{"compound": "adsorbate-free Mo (110) facet", "system": "surface Mo atom (bonded to 10 Mo, and to 2 C and Mo of the adsorbate; 0.2 Å above the adsorbate-free surface's top heavy atom; one of 3 alike) beside intact adsorbed Mo(C6H6)2, coverage = 0.89/nm2", "method": "r²SCAN ΔSCF on r²SCAN+rVV10 geometries", "remark": "its lab check passed, but had no case like this; partly dissociated, with a bond stretched by over 18%", "E_B(Mo 3d5/2) (E_F = 0, calibrated to one experimental line) [eV]": 228.01, "Mo 3d5/2 binding energy shift relative to the substrate peak [eV]": 0.11, "Mo 3d5/2 initial-state shift vs. the substrate line [eV]": 0.17, "final-state (screening) contribution to the Mo 3d5/2 binding energy shift from the substrate line [eV]": -0.06}
{"compound": "reaction Rh(hfac)(CO)₂* → Rh(CF₃C(O)CC(CF₃)O)(CO)₂* + H* on Rh(211) precovered with 5.6 CH₃ per nm²", "system": "1.78 nm² cell, hfac: hexafluoroacetylacetonate", "method": "harmonic transition-state theory on optB88-vdW//rev-vdW-DF2", "remark": "the same calculation in rev-vdW-DF2 missed its lab check on clean surfaces' barriers; may be too fast, as any rise to the separated fragments isn't counted", "log10(k_1/s⁻¹), forward step, T = 200 °C": 1.9, "log10(k_1/s⁻¹), forward step, T = 300 °C": 3.7, "log10(k_1/s⁻¹), forward step, T = 400 °C": 5.0, "log10 of the reactive sticking coefficient at 300 °C, neglecting site blocking by the layer": -0.1}
{"compound": "monoclinic ZrO2", "space_group": "P21/c", "system": "Pt on Zr's site, charge +1, spin 1/2, about C1 symmetry, nucleus: O with 1 Pt at 1.93 Å and 2 Zr at 2.34 to 2.38 Å, with the most spin", "method": "PBEsol on HSE06 geometries", "a_iso(¹⁷O) [MHz]": -17.6, "¹⁷O anisotropic HFCC A_aniso (A∥ = A_iso + 2A_aniso) [MHz]": -62.2, "quadrupolar coupling constant χ of oxygen-17 [MHz]": 7.54, "net unpaired spin inside the atomic Voronoi polyhedron [electrons]": 0.415}
{"compound": "freestanding (001)-oriented rutile TiO₂ (P42/mnm) film 10 cation layers thick", "system": "2×2 in-plane cell, uptake of 8 HF per face per 84 Å²", "method": "PBEsol on r²SCAN+rVV10 geometries", "remark": "not checked against measurements; sensitive to the arrangement of H", "magnitude of the vacuum potential step across the slab [eV]": 0.03}
{"compound": "InGaZnO₄", "space_group": "P2/m", "system": "W substituting for Ga, Ga and Zn ordered in rows, charge +2, spin 1/2, about Cs symmetry, nucleus: Ga with 4 O at 1.87 to 1.92 Å, 3.26 Å from the atom with the most spin", "method": "HSE06", "remark": "sensitive to the k-mesh; the isotropic part lacks core polarization", "isotropic hf interaction constant a of ⁶⁹Ga [MHz]": 173, "axial hyperfine coupling constant b of ⁶⁹Ga (with A∥ = a + 2b) [MHz]": 4.35}
{"compound": "a-In–Ga–Zn–O with cation ratio In:Ga:Zn = 1:4:1", "system": "Ga atom (neighbours O at 1.83, 1.88 and 1.88 Å; H at 1.58 Å; nearest metal Zn at 2.99 Å; 1.58 Å from the defect) at interstitial H (charge -1; as H on metal; nearest metals Ga at 1.6 Å, Ga at 2.1 Å, In at 3.1 Å, Ga at 3.3 Å and Ga at 3.4 Å)", "method": "HSE06 on r²SCAN geometries", "remark": "such values missed their lab check; a learned potential made the glass; usually not the lowest form at this charge; includes a lasting rearrangement of the glass", "quadrupole interaction constant C_Q of the ⁷¹Ga nucleus [MHz]": 21.3, "asymmetry parameter of the nuclear quadrupole interaction": 0.19}
{"compound": "wurtzite GaN", "space_group": "P63mc", "system": "Ge on Ga's site next to Mn on Ga's site, net spin 3 μB at charge +2 and 4 μB at charge +1", "method": "r2SCAN", "remark": "the pair isn't bound at some charges; such energies were too low in their lab check", "vertical emission energy for radiative electron capture at charge state +2 [eV]": 1.35, "vertical photoionisation energy for hole release from charge state +2 [eV]": 1.02}
{"compound": "gaseous Si(SiMe3)F3", "system": "name: trifluoro(trimethylsilyl)silane", "method": "G0W0@ωB97X-D3(BJ)//ωB97X-D3(BJ)", "binding energy of occupied level 7 counted down from the HOMO, degenerate levels counted once [eV]": 15.1, "binding energy of occupied level 8 counted down from the HOMO, degenerate levels counted once [eV]": 15.5, "binding energy of occupied level 9 counted down from the HOMO, degenerate levels counted once [eV]": 16.1, "binding energy of occupied level 10 counted down from the HOMO, degenerate levels counted once [eV]": 16.3, "binding energy of occupied level 11 counted down from the HOMO, degenerate levels counted once [eV]": 17.3, "binding energy of occupied level 12 counted down from the HOMO, degenerate levels counted once [eV]": 17.7}
{"compound": "OH-terminated m-HfO₂(1̄11) (terminal OH: 2.3 nm⁻², bridging OH: 2.3 nm⁻²)", "system": "Si atom (bonded to 2 H and N, and to 2 O of the surface) of intact adsorbed SiH3(NMe2), coverage = 0.76/nm2", "method": "r²SCAN ΔSCF on r²SCAN+rVV10 geometries", "remark": "its lab check passed, but had no case like this", "Si 2p3/2 BE (vs. E_vac of the adsorbate-free surface, one-point calibration to experiment) [eV]": 106.23}
{"compound": "adsorbate-free Ru (0001) facet", "system": "surface Ru atom (bonded to H and 9 Ru, and to C of the adsorbate; level with the adsorbate-free surface's top heavy atom; one of 4 alike) beside intact adsorbed HfCp2Me2, coverage = 0.99/nm2", "method": "PBEsol ΔSCF on r²SCAN+rVV10 geometries", "remark": "its lab check passed, but had no case like this; partly dissociated, with a bond stretched by over 18%", "E_B(Ru 3d5/2) (E_F = 0, calibrated to one experimental line) [eV]": 279.77, "Ru 3d5/2 binding energy shift relative to the substrate peak [eV]": -0.23}
{"compound": "amorphous In-Ga-O with In:Ga = 3:1", "system": "O atom (bonded to 4 In; to 3 In without the defect; 3.65 Å from the defect) at an O vacancy with one H 3.2 Å away (charge -1; as H on metal; the missing O was bonded to 4 In; the metals nearest to the vacant site are In at 1.8 Å, In at 1.8 Å, In at 2.4 Å, In at 3.8 Å and In at 3.8 Å)", "method": "r2SCAN", "remark": "such values missed their lab check; a learned potential made the glass; metals trap two of the electrons, and in HSE06 such forms are almost never as stable as charge +1", "¹⁷O C_Q [MHz]": -3.70, "asymmetry parameter of the nuclear quadrupole interaction": 0.77}
{"compound": "fluorine substituting for oxygen in amorphous gallium zinc oxide with Ga:Zn = 1:1", "system": "first shell of the O site before the defect is introduced: Ga at 1.83 Å, Zn at 1.97, 2.07 and 2.31 Å", "method": "HISS", "remark": "a learned potential made the glass; not checked against measurements; one site in one model", "Fermi level, counted upwards from the conduction band minimum, at which the ion takes two electrons and parts into a neutral O vacancy and a distant ion (charge +1) [eV]": -0.31}